Computed values

a mean-field microkinetic model on rev-vdW-DF2 (worse than guessing on published processes) gives thermal atomic layer deposition of iridium on the Ir(111) surface from Ir(Me-amd)(CO)₂ and H₂ (doses: 10 Pa for 2 s then 100 Pa for 10 s, with 5 s purges, Me-amd: N,N'-dimethylacetamidinate) (remark: this model missed its lab check; the model has no sink for the precursor's carbon, so any that stays limits growth; no growth of Ir, with solid C favoured; that may be false, as this functional puts deposition too far uphill) a net Ir growth per cycle (100 °C) of 0.038 atoms/nm².

a mean-field microkinetic model on rev-vdW-DF2 (worse than guessing on published processes) gives thermal ALD of IrSi on Si-terminated IrSi(011) (axes b < a < c) from Ir(Me-amd)(CO)2, then SiH4, then H2 (doses: 10 Pa for 2 s then 100 Pa for 10 s then 100 Pa for 10 s, with 5 s purges, Me-amd: N,N'-dimethylacetamidinate) (remark: this model missed its lab check; growth from the precursor alone may be false; the precursor already loosens a ligand as it lands; the model has no sink for the precursor's carbon, so any that stays limits growth; unlimited, CVD-like growth from an endless supply of gas, off the film's composition, with solid C favoured) a net Ir growth per cycle (300 °C) of 120 atoms/nm², a net Si growth per cycle (300 °C) of 200 atoms/nm², a net Ir growth per cycle (400 °C) of 3200 atoms/nm² and a net Si growth per cycle (400 °C) of 5300 atoms/nm².